Relaxed structures from a DFT study of Br on As's site in In3AlAs4 (P-43m)

They can include metastable forms and reference structures, such as a clean host or a free molecule. Learned potentials proposed many of the starting structures, and made any amorphous part.

A periodic cell (Al6As23BrIn18, charge +2), relaxed in r2SCAN+rVV10 with forces of up to 0.12 eV/Å left:
48
Lattice="-5.9727 -5.9727 5.9727 -5.9727 5.9727 5.9727 -5.9727 0 -11.9455" pbc="T T T"
As -7.418 -1.439 -10.488
As -7.426 1.377 -7.408
In -8.77 -2.808 -6.162
In -8.979 2.962 -5.978
Al -5.948 0.025 -5.95
Br -10.538 -4.552 -4.573
As -7.366 -1.41 -4.503
As -10.509 1.413 -4.542
As -4.536 1.434 -4.521
In -8.942 0.03 -2.983
In -2.987 -0.015 -2.988
In -11.939 2.964 -3.009
In -12.137 -2.801 -2.804
As -13.365 1.378 -1.456
As -16.469 -1.438 -1.446
As -10.462 -1.407 -1.403
As -4.537 -1.42 -1.424
As -7.4 1.444 -1.432
As -10.554 4.532 -1.429
In -8.957 -3.002 0.037
Al -11.907 0.025 0.021
Al -5.988 -0.007 -0.01
In -8.946 2.992 0.003
As -13.36 -1.45 1.377
As -7.402 -1.432 1.429
As -10.479 1.433 1.438
As -4.58 1.432 1.428
As -7.403 4.556 1.423
In -5.977 -3.01 2.945
In -11.94 -2.985 2.992
In -8.94 -0.008 2.994
In -3.04 0.001 2.957
In -11.887 2.985 2.982
In -5.997 2.992 2.979
In -14.734 -0.184 3.164
As -7.418 -4.517 4.526
As -10.517 -1.421 4.53
As -4.594 -1.439 4.529
As -7.398 1.43 4.542
As -13.337 1.478 4.563
Al -6.106 5.852 5.842
In -9.012 -3.01 5.959
Al -11.933 -0.008 5.974
Al -5.974 0.021 5.975
In -8.953 2.99 5.952
As -7.428 -1.438 7.349
As -10.505 1.437 7.376
In -8.984 0.001 8.918

A periodic cell (Al6As23BrIn18), relaxed in r2SCAN+rVV10 with forces of up to 0.11 eV/Å left:
48
Lattice="-5.9727 -5.9727 5.9727 -5.9727 5.9727 5.9727 -5.9727 0 -11.9455" pbc="T T T"
In -9.063 -0.127 -8.84
As -7.513 1.422 -7.363
As -10.377 -1.662 -7.102
Al -5.866 0.044 -6.126
Al -11.905 -0.065 -5.95
In -9.029 3.002 -5.897
In -8.697 -3.411 -5.474
Br -11.517 -4.549 -4.629
As -7.229 -1.379 -4.635
As -4.57 1.493 -4.628
As -10.553 1.426 -4.502
In -8.83 0.02 -3.117
In -3.071 -0.005 -3.134
In -5.882 -2.906 -2.975
In -11.884 3.099 -2.965
In -12.284 -2.664 -2.677
As -10.321 4.821 -1.727
As -10.325 -1.436 -1.49
As -13.267 1.443 -1.452
As -7.372 1.442 -1.46
As -4.467 -1.395 -1.404
Al -0.435 -0.209 -0.192
In -8.979 3.092 -0.176
Al -11.814 -0.024 -0.089
In -8.838 -3.029 0.005
Al -5.96 0.009 0.004
As -13.284 -1.426 1.338
As -10.48 1.509 1.347
As -7.419 4.511 1.394
As -7.358 -1.421 1.457
As -4.558 1.39 1.512
In -14.662 0.466 2.581
In -8.954 0.047 2.924
In -11.924 -2.947 2.983
In -5.992 3.002 3.009
In -5.942 -2.913 3.114
As -7.561 -4.539 4.404
As -10.473 -1.411 4.538
As -7.373 1.379 4.55
As -13.231 1.452 4.552
In -8.997 -3.042 6.006
Al -11.928 -0.037 5.989
In -9.026 2.844 5.969
As -7.533 -1.346 7.411
As -7.571 4.416 7.438
As -10.625 1.439 7.463
In -9.018 0.125 9.016
As -10.563 -1.381 10.564

A periodic cell (Al6As23BrIn18, charge -2), relaxed in r2SCAN+rVV10 with forces of up to 0.15 eV/Å left:
48
Lattice="-5.9727 -5.9727 5.9727 -5.9727 5.9727 5.9727 -5.9727 0 -11.9455" pbc="T T T"
As -7.504 1.438 -7.404
As -10.332 -1.637 -7.189
Al -5.998 0.013 -6.086
Al -11.889 -0.155 -5.91
In -8.954 3.032 -5.907
Br -11.399 -4.481 -5.451
In -8.638 -3.313 -5.542
As -7.245 -1.344 -4.474
As -10.508 1.416 -4.546
As -13.157 -1.653 -4.374
In -3.27 -0.031 -3.256
In -14.815 -0.102 -3.013
In -8.915 0.034 -2.988
In -11.858 3.037 -2.98
In -5.932 -2.979 -2.879
In -11.463 -3.348 -2.672
As -10.413 4.771 -1.626
As -13.296 1.424 -1.485
As -4.488 -1.426 -1.382
As -7.373 1.471 -1.428
As -10.404 -1.323 -1.306
In -9.036 3.056 -0.134
Al -11.954 0.007 0.04
Al -5.954 0.013 -0.001
In -8.824 -2.912 0.074
As -10.66 -4.392 1.278
As -4.511 1.398 1.419
As -10.514 1.493 1.427
As -7.459 4.486 1.418
As -7.281 -1.398 1.537
As -13.548 -1.21 1.52
In -15.105 0.894 2.746
In -12.04 -2.858 2.952
In -3.061 -0.085 3.048
In -8.975 0.015 2.981
In -6.007 2.881 2.955
In -5.893 -3.033 3.119
As -7.704 -4.611 4.231
As -4.569 4.458 4.458
As -10.485 -1.453 4.58
As -7.369 1.327 4.598
As -13.316 1.428 4.642
Al -6.454 5.64 5.502
In -8.848 -3.009 6.009
Al -11.937 -0.053 6.019
In -8.984 2.858 6.009
As -7.482 4.459 7.398
As -10.509 1.336 7.475

A periodic cell (Al6As23BrIn18, charge -4), relaxed in r2SCAN+rVV10 with forces of up to 0.12 eV/Å left:
48
Lattice="-5.9727 -5.9727 5.9727 -5.9727 5.9727 5.9727 -5.9727 0 -11.9455" pbc="T T T"
In -8.94 -0.035 -8.873
As -7.263 1.568 -7.621
As -10.369 -1.531 -7.234
Al -5.933 0.087 -6.171
In -8.865 2.92 -5.998
Al -11.912 -0.074 -5.947
Br -11.32 -4.693 -5.505
In -8.952 -2.987 -5.186
As -7.167 -1.162 -4.463
As -10.507 1.433 -4.541
As -13.2 -1.548 -4.428
In -3.229 -0.033 -3.25
In -11.176 -3.023 -3.037
In -5.977 -2.918 -2.895
In -14.799 -0.05 -2.915
In -8.92 0.08 -2.934
In -11.973 2.881 -2.884
As -10.456 4.628 -1.599
As -4.497 -1.408 -1.383
As -7.344 1.512 -1.385
As -10.45 -1.201 -1.215
As -13.528 1.539 -1.217
In -9.082 3.006 -0.079
Al -5.937 0.034 0.001
In -8.82 -2.837 0.057
Al -12.052 0.071 0.122
As -10.565 -4.405 1.243
As -4.471 1.38 1.406
As -7.456 4.493 1.382
As -7.27 -1.353 1.543
As -13.558 -1.305 1.524
As -10.552 1.486 1.511
In -15.184 0.666 2.776
In -11.999 -2.904 2.906
In -5.995 2.878 2.883
In -8.981 0.013 3.01
In -5.893 -3.007 3.124
As -7.69 -4.611 4.263
As -4.568 4.379 4.436
As -10.515 -1.446 4.57
As -7.397 1.396 4.57
As -13.338 1.463 4.632
Al -6.487 5.522 5.471
In -8.865 -2.967 6.012
Al -11.949 0.009 6.004
In -9.034 2.867 6.026
As -7.486 4.397 7.423
As -10.522 1.333 7.511

A periodic cell (Al6As23BrIn18, charge -3, atomic moments summing to 0.5 μB), relaxed in r2SCAN+rVV10 with forces of up to 0.17 eV/Å left:
48
Lattice="-5.9727 -5.9727 5.9727 -5.9727 5.9727 5.9727 -5.9727 0 -11.9455" pbc="T T T"
In -9.002 -0.087 -8.887
As -7.438 1.471 -7.462
As -10.34 -1.618 -7.2
Al -5.978 0.033 -6.11
Al -11.885 -0.135 -5.919
In -8.916 3.013 -5.929
Br -11.423 -4.526 -5.455
In -8.721 -3.251 -5.443
As -7.223 -1.293 -4.476
As -10.495 1.419 -4.545
As -13.161 -1.629 -4.388
In -3.247 -0.053 -3.274
In -14.815 -0.099 -3
In -8.91 0.04 -2.968
In -5.949 -2.962 -2.88
In -11.887 2.979 -2.948
In -11.396 -3.241 -2.764
As -10.427 4.716 -1.614
As -4.484 -1.422 -1.386
As -13.363 1.438 -1.416
As -7.353 1.483 -1.418
As -10.411 -1.273 -1.258
In -9.058 3.025 -0.119
Al -5.944 0.019 -0.003
In -8.812 -2.899 0.062
Al -11.984 0.026 0.077
As -10.618 -4.413 1.253
As -4.492 1.379 1.42
As -7.443 4.47 1.395
As -7.276 -1.384 1.536
As -13.55 -1.234 1.538
As -10.525 1.485 1.464
In -15.173 0.822 2.749
In -12.01 -2.88 2.92
In -5.997 2.872 2.939
In -8.978 0.005 2.99
In -5.894 -3.027 3.116
As -7.71 -4.615 4.228
As -4.572 4.438 4.457
As -10.489 -1.463 4.576
As -7.373 1.335 4.59
As -13.33 1.423 4.622
Al -6.472 5.607 5.484
In -8.854 -3 6.015
Al -11.94 -0.039 6.002
In -8.993 2.857 6.007
As -7.476 4.433 7.402
As -10.515 1.335 7.477

A periodic cell (Al6As23BrIn18, charge -1, atomic moments summing to 0.5 μB), relaxed in r2SCAN+rVV10 with forces of up to 0.16 eV/Å left:
48
Lattice="-5.9727 -5.9727 5.9727 -5.9727 5.9727 5.9727 -5.9727 0 -11.9455" pbc="T T T"
As -7.472 1.427 -7.407
As -10.362 -1.6 -7.219
Al -5.993 -0.001 -6.066
Al -11.896 -0.124 -5.918
In -8.947 3.042 -5.914
In -8.706 -3.214 -5.633
Br -11.365 -4.499 -5.388
As -4.691 1.567 -4.672
As -7.258 -1.379 -4.458
As -10.506 1.423 -4.544
As -13.19 -1.613 -4.398
In -3.252 -0.027 -3.233
In -14.832 -0.083 -2.996
In -8.92 0.033 -2.996
In -11.871 3.043 -2.981
In -11.571 -3.212 -2.732
As -10.423 4.765 -1.613
As -13.299 1.415 -1.452
As -4.494 -1.439 -1.397
As -7.378 1.463 -1.439
As -10.378 -1.347 -1.304
In -9.003 3.066 -0.127
Al -11.942 -0.004 0.046
Al -5.96 -0.004 -0.012
In -8.818 -2.96 0.078
As -4.521 1.393 1.412
As -10.493 1.488 1.412
As -7.45 4.496 1.43
As -7.293 -1.415 1.523
As -13.533 -1.214 1.52
In -15.093 0.796 2.8
In -12.029 -2.855 2.973
In -3.05 -0.068 3.027
In -8.96 0.013 2.973
In -6.006 2.882 2.953
In -5.903 -3.033 3.101
In -11.895 2.957 3.092
As -7.681 -4.613 4.253
As -4.565 4.457 4.459
As -10.469 -1.447 4.577
As -7.371 1.336 4.59
As -13.293 1.399 4.654
Al -6.441 5.634 5.515
In -8.865 -3.019 6.001
Al -11.913 -0.065 6.037
In -8.989 2.862 5.997
As -7.487 4.457 7.397
As -10.5 1.347 7.48

A periodic cell (Al6As23BrIn18, charge +1, atomic moments summing to 0.5 μB), relaxed in r2SCAN+rVV10 with forces of up to 0.10 eV/Å left:
48
Lattice="-5.9727 -5.9727 5.9727 -5.9727 5.9727 5.9727 -5.9727 0 -11.9455" pbc="T T T"
As -7.455 1.429 -7.415
As -10.464 -1.493 -7.316
Al -5.889 0.127 -6.008
In -9.03 2.979 -5.983
In -8.819 -2.983 -5.798
As -7.247 -1.277 -4.577
As -10.525 1.423 -4.549
Br -10.946 -4.86 -4.406
In -5.912 -2.905 -3.043
In -8.891 0.04 -3.05
In -3.014 0.015 -3.027
In -11.952 2.994 -3.025
In -12.186 -2.736 -2.79
As -10.426 -1.387 -1.457
As -13.362 1.463 -1.457
As -10.531 4.573 -1.468
As -4.521 -1.406 -1.427
As -7.394 1.466 -1.45
Al -11.9 0.059 -0.067
In -8.898 -2.939 0.011
Al -5.964 0.03 -0.021
In -8.967 2.999 -0.029
As -13.351 -1.42 1.311
As -10.471 -4.447 1.409
As -7.353 -1.397 1.433
As -10.5 1.448 1.411
As -4.561 1.44 1.439
As -7.429 4.561 1.402
In -5.943 -2.956 3.015
In -11.945 -2.95 2.968
In -8.946 0.006 2.962
In -3.056 -0.037 2.993
In -6.006 3 2.962
In -14.699 -0.163 3.119
As -7.448 -4.517 4.507
As -10.521 -1.4 4.525
As -7.402 1.426 4.528
As -13.319 1.524 4.511
Al -6.24 5.787 5.841
Al -5.95 0.002 5.94
In -9.025 2.908 5.946
In -9.011 -2.998 5.961
Al -11.966 0.004 5.954
As -7.453 -1.388 7.346
As -10.579 1.42 7.406
As -7.526 4.458 7.403
In -8.985 0.056 8.957
As -10.547 -1.407 10.497

A periodic cell (Al6As23BrIn18, charge +1, atomic moments summing to 0.5 μB), relaxed in r2SCAN+rVV10:
48
Lattice="-5.9727 -5.9727 5.9727 -5.9727 5.9727 5.9727 -5.9727 0 -11.9455" pbc="T T T"
As -7.444 1.395 -7.381
As -10.472 -1.501 -7.327
Al -11.92 -0.024 -5.992
Al -5.88 0.064 -5.991
In -9.026 2.935 -5.95
In -8.872 -3.017 -5.817
As -7.267 -1.353 -4.575
As -10.531 1.384 -4.515
As -4.489 1.464 -4.54
Br -10.923 -4.923 -4.339
In -14.93 0.019 -2.972
In -8.872 0.003 -3.037
In -2.977 -0.018 -2.999
In -11.946 2.966 -2.983
In -12.172 -2.775 -2.774
As -10.413 -1.42 -1.443
As -4.509 -1.437 -1.42
As -13.357 1.42 -1.419
As -7.375 1.428 -1.438
As -10.498 4.52 -1.434
In -8.904 -2.992 0.022
Al -11.89 0.008 -0.041
Al -5.954 -0.01 -0.008
In -8.95 2.948 0.001
As -13.337 -1.471 1.34
As -7.354 -1.442 1.437
As -10.493 1.404 1.435
As -7.41 4.524 1.416
As -4.55 1.399 1.456
In -11.879 3.029 2.946
In -11.923 -2.99 2.983
In -5.935 -2.985 3.016
In -3.021 -0.062 3.004
In -8.928 -0.028 2.975
In -5.987 2.974 2.977
In -14.685 -0.194 3.135
As -7.416 -4.545 4.536
As -10.499 -1.438 4.536
As -7.388 1.399 4.538
As -13.302 1.478 4.536
As -4.544 4.524 4.54
Al -6.209 5.746 5.86
In -9.002 -3.039 5.98
Al -11.941 -0.038 5.97
In -9.02 2.874 5.953
As -7.44 -1.427 7.359
As -10.557 1.382 7.425
As -7.512 4.413 7.417

A periodic cell (Al6As23BrIn18, charge +1, atomic moments summing to 0.5 μB), relaxed in r2SCAN+rVV10 with forces of up to 0.47 eV/Å left:
48
Lattice="-5.9727 -5.9727 5.9727 -5.9727 5.9727 5.9727 -5.9727 0 -11.9455" pbc="T T T"
As -7.393 1.473 -7.416
In -8.747 -2.769 -6.193
Al -5.993 0.054 -5.962
In -8.988 2.956 -5.967
Br -10.456 -4.854 -4.819
As -4.534 1.435 -4.55
As -13.394 -1.424 -4.519
As -7.398 -1.385 -4.491
As -10.531 1.409 -4.525
In -5.938 -2.953 -2.965
In -3 -0.022 -3.011
In -11.938 2.982 -3.018
In -11.9 -2.859 -2.908
In -8.989 0.017 -2.936
As -13.365 1.407 -1.453
As -4.543 -1.399 -1.411
As -7.396 1.446 -1.433
As -10.563 4.543 -1.406
As -10.524 -1.327 -1.31
In -8.983 -2.949 0.033
Al -5.989 0.003 0.002
In -8.954 2.977 0.005
Al -11.936 0.084 0.08
As -13.358 -1.455 1.396
As -7.404 -1.414 1.444
As -1.462 -1.445 1.435
As -4.54 1.411 1.406
As -7.402 4.55 1.412
As -10.502 1.479 1.487
In -5.992 2.94 2.928
In -11.921 -3 2.987
In -5.98 -2.986 2.97
In -8.958 -0.004 3.006
In -2.986 0.033 2.981
In -14.697 -0.235 3.214
As -7.437 -4.529 4.513
As -4.582 -1.4 4.54
As -7.399 1.435 4.545
As -4.542 4.466 4.473
As -10.526 -1.427 4.553
As -13.359 1.495 4.583
Al -6.152 5.743 5.728
In -8.971 2.98 5.948
In -8.972 -2.982 5.991
Al -11.934 0.014 5.988
Al -6.012 0.01 6.003
As -10.522 1.461 7.404
In -8.998 0 8.936

A periodic cell (Al6As23BrIn18), relaxed in r2SCAN+rVV10:
48
Lattice="-5.9727 -5.9727 5.9727 -5.9727 5.9727 5.9727 -5.9727 0 -11.9455" pbc="T T T"
In -8.82 0.027 -8.928
As -7.135 1.587 -7.641
Al -5.931 0.103 -6.057
In -8.898 2.857 -6.071
In -9.351 -2.715 -5.488
Br -10.605 -5.513 -4.567
As -7.339 -1.282 -4.573
As -4.455 1.409 -4.553
As -10.51 1.408 -4.536
In -11.452 -2.715 -3.377
In -5.968 -2.924 -3.066
In -2.926 -0.008 -2.963
In -14.889 0.039 -2.88
In -8.889 0.066 -2.931
In -12.037 2.872 -2.923
As -4.548 -1.434 -1.459
As -10.508 -1.296 -1.365
As -7.348 1.483 -1.38
As -10.558 4.439 -1.377
As -13.608 1.582 -1.174
In -8.978 -2.936 -0.005
Al -5.955 -0.025 -0.011
Al -12.033 0.076 0.013
In -8.992 2.92 0.072
As -13.307 -1.561 1.378
As -7.369 -1.456 1.433
As -4.479 1.339 1.405
As -7.414 4.528 1.401
As -10.537 1.378 1.485
In -5.962 2.903 2.847
In -11.845 -3.039 2.983
In -5.919 -2.986 3.009
In -8.934 -0.043 2.994
In -14.632 -0.404 3.261
As -4.519 4.377 4.421
As -4.533 -1.342 4.521
As -13.36 1.488 4.521
As -7.43 1.475 4.484
As -7.344 -4.563 4.595
As -10.492 -1.446 4.559
Al -6.179 5.536 5.774
Al -6.018 0.059 5.918
In -9.095 2.877 5.937
In -8.94 -2.994 6.023
Al -11.958 -0.008 5.961
As -7.417 -1.347 7.393
As -10.551 1.35 7.447
As -7.54 4.343 7.406

A periodic cell (Al12As47BrIn36, charge +2), relaxed in r2SCAN+rVV10:
96
Lattice="5.9727 11.9455 5.9727 5.9727 5.9727 -11.9455 -5.9727 11.9455 -5.9727" pbc="T T T"
As 1.381 16.458 -13.375
In 2.99 14.914 -11.936
Al 0.003 17.921 -11.925
In 2.977 20.891 -11.898
As 4.512 10.517 -10.565
As 1.413 13.364 -10.531
As -1.44 16.482 -10.531
As 4.536 16.488 -10.524
As 1.417 19.335 -10.503
As 4.54 22.459 -10.513
As 7.391 25.283 -10.525
In 2.965 11.957 -8.959
In 0.006 14.936 -8.978
In 5.96 14.934 -8.961
In 2.983 17.907 -8.955
In 5.961 20.892 -8.961
In 2.972 23.88 -8.963
In 5.961 26.83 -8.987
In 5.762 9.165 -8.755
As 4.511 7.355 -7.402
As 1.414 10.509 -7.413
As 7.447 10.546 -7.37
As -1.43 13.327 -7.433
As 4.542 13.364 -7.411
As 1.42 16.479 -7.403
As 7.391 16.486 -7.406
As 4.534 19.34 -7.407
As 10.494 19.357 -7.422
As 1.419 22.452 -7.409
As 7.388 22.456 -7.409
As 4.532 25.31 -7.409
In -2.782 15.137 -6.182
Al 11.795 17.767 -6.121
In 2.966 8.963 -5.965
Al 0.021 11.947 -5.969
Al 5.962 11.958 -5.958
In 2.99 14.928 -5.986
In 8.933 14.914 -5.989
Al 0.015 17.93 -5.984
Al 5.95 17.902 -5.987
In 2.979 20.899 -5.989
In 8.908 20.877 -5.982
Al 5.958 23.879 -5.986
As 1.414 7.39 -4.558
As -1.431 10.486 -4.592
As 4.543 10.507 -4.554
Br -4.593 13.326 -4.594
As 1.443 13.362 -4.555
As 4.536 16.48 -4.554
As 1.433 19.345 -4.55
As 7.36 19.341 -4.553
As 4.533 22.457 -4.558
As 7.395 13.373 -4.538
As -1.396 16.519 -4.499
As 10.491 16.469 -4.533
In 2.987 5.984 -3.006
In 0.009 8.942 -2.984
In 5.959 8.955 -2.984
In 2.991 11.934 -2.99
In 0.048 14.919 -2.997
In 5.955 14.926 -2.994
In 2.983 17.908 -3
In 8.906 17.913 -3.015
In -0.017 20.887 -3.012
In 5.945 20.905 -2.991
In 2.957 23.886 -3.037
In -2.783 11.74 -2.782
As 1.38 4.544 -1.46
As 1.437 22.442 -1.453
As -1.438 7.389 -1.438
As 4.535 7.392 -1.431
As 1.422 10.515 -1.438
As -1.394 13.416 -1.395
As 4.538 13.366 -1.438
As 1.433 16.486 -1.432
As 7.386 16.483 -1.438
As -1.427 19.347 -1.427
As 4.534 19.337 -1.439
Al 0.004 5.993 0.005
In 2.985 8.961 -0.014
Al 0.019 11.931 0.018
Al 5.959 11.93 -0.022
In 2.985 14.919 -0.011
In 8.953 14.932 -0.026
Al -0.014 17.893 -0.014
Al 5.958 17.906 -0.013
In 2.957 20.857 -0.011
As 1.42 7.417 1.419
As 4.539 10.513 1.418
As 1.428 13.378 1.428
As 7.391 13.368 1.389
As 4.535 16.484 1.417
In 5.962 14.904 2.937
In 2.976 6.018 2.975
In 2.967 11.925 2.967
In 2.982 17.896 2.984

A periodic cell (Al12As47BrIn36), relaxed in r2SCAN+rVV10:
96
Lattice="5.9727 11.9455 5.9727 5.9727 5.9727 -11.9455 -5.9727 11.9455 -5.9727" pbc="T T T"
In 0.059 15.03 -14.933
As 1.581 16.758 -13.644
In 2.963 15.061 -12.114
Al -0.011 11.99 -11.962
Al 0.076 17.913 -12.026
In -2.976 14.945 -11.949
In 3.025 20.885 -11.947
Br 6.396 7.334 -10.589
As 4.463 10.579 -10.59
As 1.416 13.493 -10.616
As -1.408 16.53 -10.564
As 4.539 16.495 -10.572
As 1.435 19.353 -10.543
As 4.548 22.486 -10.531
As 7.399 25.34 -10.502
In -0.001 8.983 -8.964
In -3.004 11.976 -8.962
In 2.925 12.044 -9.042
In 5.937 14.912 -9.017
In -0.019 14.972 -8.983
In 3.003 17.922 -8.995
In 0.01 20.909 -8.977
In 5.969 20.923 -8.967
In 3.007 23.921 -8.968
In 5.599 9.265 -8.678
As 7.365 16.46 -7.456
As 4.459 7.357 -7.36
As 1.507 10.494 -7.444
As 7.46 10.543 -7.408
As -1.38 13.349 -7.435
As 4.533 13.361 -7.434
As 1.453 16.497 -7.428
As 4.544 19.352 -7.423
As 1.446 22.475 -7.418
As 7.384 22.489 -7.408
As 4.569 25.38 -7.436
Al 11.535 17.693 -6.201
In -2.999 8.975 -5.962
Al 0.054 11.893 -6.047
Al 5.943 11.919 -5.99
In 8.836 14.812 -6.033
In 2.981 14.918 -5.988
Al 5.96 17.898 -6.012
Al 0.069 17.954 -5.993
In 3.017 20.935 -5.984
In 8.911 20.874 -6.009
Al -0.005 5.97 -5.947
In 2.92 8.894 -5.89
In -2.733 14.544 -5.498
As -1.382 10.512 -4.591
As 4.525 10.491 -4.563
As 1.408 13.378 -4.563
As 10.347 16.336 -4.571
As 4.541 16.486 -4.567
As 7.357 19.343 -4.568
As 7.327 13.323 -4.532
As -1.302 16.54 -4.539
As 1.475 19.381 -4.547
As 4.55 22.5 -4.544
As 1.416 7.316 -4.441
In -2.757 12.432 -3.395
In -2.938 17.927 -3.058
In -2.975 5.985 -2.987
In -0.024 8.95 -2.976
In 2.979 11.957 -3.018
In 5.955 14.944 -2.985
In 8.907 17.904 -3.031
In 3.034 17.952 -2.993
In 0.004 20.904 -3
In 0.085 2.999 -2.899
In 2.981 5.833 -2.875
In 0.104 15.011 -2.931
As 4.572 7.38 -1.455
As 1.443 10.51 -1.453
As -1.411 7.378 -1.41
As -1.341 13.424 -1.417
As 4.541 13.365 -1.439
As 1.531 16.543 -1.375
As 7.384 16.494 -1.422
As -1.424 19.333 -1.445
As 4.563 19.377 -1.412
As 1.395 22.488 -1.417
As 1.597 4.299 -1.178
Al 0.082 5.911 -0.035
In 3.008 8.939 -0.046
Al 0.018 11.939 -0.03
Al 5.98 11.946 -0.014
In 3.049 14.935 0.038
Al 0.021 17.933 0.002
As 1.44 7.397 1.397
As 4.548 10.5 1.395
As 1.39 13.405 1.376
As 7.394 13.391 1.417
As 4.596 16.478 1.492
In 2.892 11.906 2.863
As 4.399 13.365 4.386

A periodic cell (Al6As23BrIn18), relaxed in r2SCAN+rVV10:
48
Lattice="-5.9727 -5.9727 5.9727 -5.9727 5.9727 5.9727 -5.9727 0 -11.9455" pbc="T T T"
In -8.828 0.06 -8.923
As -7.137 1.618 -7.643
Al -5.945 0.133 -6.054
In -8.899 2.894 -6.074
In -9.34 -2.689 -5.5
Br -10.554 -5.472 -4.631
As -7.344 -1.253 -4.561
As -4.464 1.437 -4.552
As -10.51 1.436 -4.539
In -11.441 -2.679 -3.385
In -5.97 -2.9 -3.059
In -2.937 0.023 -2.962
In -14.903 0.061 -2.877
In -8.897 0.096 -2.922
In -12.036 2.896 -2.931
As -4.553 -1.407 -1.456
As -10.519 -1.265 -1.36
As -7.353 1.513 -1.376
As -10.573 4.475 -1.381
As -13.61 1.61 -1.182
In -8.986 -2.902 0.002
Al -5.961 0 -0.01
Al -12.042 0.107 0.02
In -9 2.958 0.066
As -13.312 -1.529 1.387
As -7.376 -1.424 1.44
As -4.481 1.364 1.399
As -7.423 4.561 1.399
As -10.542 1.412 1.483
In -5.976 2.92 2.832
In -11.852 -3.011 2.987
In -5.924 -2.961 3.008
In -8.944 -0.01 2.999
In -14.647 -0.367 3.264
As -4.535 4.39 4.408
As -4.54 -1.316 4.522
As -13.371 1.521 4.525
As -7.436 1.506 4.487
As -7.351 -4.534 4.593
As -10.499 -1.418 4.563
Al -6.18 5.562 5.768
Al -6.023 0.087 5.919
In -9.091 2.914 5.946
In -8.941 -2.962 6.025
Al -11.964 0.025 5.961
As -7.42 -1.316 7.398
As -10.552 1.381 7.445
As -7.533 4.382 7.41

A periodic cell (Al6As23BrIn18, charge +2), relaxed in HSE06:
48
Lattice="-5.9727 -5.9727 5.9727 -5.9727 5.9727 5.9727 -5.9727 0 -11.9455" pbc="T T T"
As -7.43 1.39 -7.402
In -8.755 -2.794 -6.175
Al -5.946 0.029 -5.953
In -8.986 2.965 -5.971
Br -10.548 -4.566 -4.58
As -7.363 -1.407 -4.504
As -10.511 1.412 -4.541
As -4.532 1.439 -4.528
In -8.946 0.025 -2.984
In -2.992 -0.018 -2.993
In -11.931 2.97 -3.014
In -12.148 -2.785 -2.79
As -13.361 1.39 -1.461
As -10.468 -1.405 -1.4
As -4.538 -1.422 -1.426
As -7.4 1.442 -1.437
As -10.547 4.527 -1.423
In -8.955 -2.996 0.035
Al -11.912 0.03 0.023
Al -5.986 -0.004 -0.009
In -8.941 2.984 0.007
As -13.358 -1.453 1.383
As -7.401 -1.43 1.43
As -10.483 1.436 1.442
As -4.572 1.434 1.427
As -7.403 4.554 1.424
As -1.451 -1.446 1.451
In -5.979 -3.007 2.948
In -11.932 -2.989 2.993
In -8.943 -0.011 2.994
In -3.031 0.007 2.953
In -11.892 2.983 2.985
In -6 2.986 2.973
In -14.721 -0.2 3.18
As -7.422 -4.523 4.521
As -10.514 -1.425 4.534
As -4.583 -1.434 4.522
As -7.399 1.43 4.539
As -13.34 1.476 4.565
Al -6.118 5.84 5.832
In -8.959 2.982 5.946
In -9.005 -3.011 5.96
Al -11.929 -0.007 5.978
Al -5.974 0.017 5.972
As -7.431 -1.433 7.358
As -10.507 1.441 7.386
In -8.987 0.004 8.923
As -10.502 -1.444 10.495

A periodic cell (Al6As23BrIn18, charge +1, net moment 1 μB), relaxed in HSE06:
48
Lattice="-5.9727 -5.9727 5.9727 -5.9727 5.9727 5.9727 -5.9727 0 -11.9455" pbc="T T T"
As -7.452 1.433 -7.412
As -10.476 -1.476 -7.336
Al -5.893 0.113 -6.007
In -9.027 2.98 -5.981
In -8.84 -2.968 -5.83
As -7.267 -1.296 -4.575
As -10.53 1.429 -4.545
Br -10.929 -4.854 -4.411
In -5.919 -2.917 -3.041
In -8.896 0.047 -3.047
In -3.006 0.016 -3.021
In -11.958 2.994 -3.014
In -12.178 -2.738 -2.8
As -10.428 -1.383 -1.457
As -7.393 1.472 -1.454
As -10.521 4.561 -1.462
As -4.526 -1.407 -1.436
As -13.37 1.454 -1.448
Al -11.906 0.052 -0.055
In -8.901 -2.942 0.005
Al -5.965 0.032 -0.023
In -8.966 2.992 -0.018
As -13.353 -1.431 1.329
As -10.466 -4.46 1.407
As -7.36 -1.4 1.429
As -10.5 1.441 1.419
As -4.561 1.443 1.441
As -7.43 4.562 1.4
In -11.934 -2.955 2.962
In -5.947 -2.954 3.01
In -8.945 0.004 2.964
In -3.046 -0.028 2.99
In -6.007 3.007 2.959
In -14.702 -0.16 3.125
As -7.446 -4.51 4.51
As -10.518 -1.402 4.521
As -7.404 1.434 4.52
As -13.319 1.513 4.518
Al -6.227 5.793 5.843
Al -5.955 0.011 5.937
In -9.022 2.918 5.94
In -9.011 -2.995 5.963
Al -11.954 0.006 5.961
As -7.456 -1.384 7.347
As -10.566 1.429 7.409
As -7.521 4.458 7.406
In -8.986 0.053 8.958
As -10.541 -1.415 10.495
